DFT results

amorphous InGaZnO<sub>4</sub> (a-InGaZnO<sub>4</sub>), Ga atom (bonded to 4 O; 3.33 Å from the defect) at interstitial H (charge -1; as H on metal; nearest metals Zn at 1.7 Å, Zn at 1.8 Å, In at 2.2 Å, Zn at 2.5 Å and In at 3.2 Å) by DFT (r2SCAN) (remark: such values missed their lab check; a learned potential made the glass; usually not the lowest form at this charge) → C_Q(⁷¹Ga) 17.7 MHz, asymmetry parameter η of the electric field gradient tensor 0.57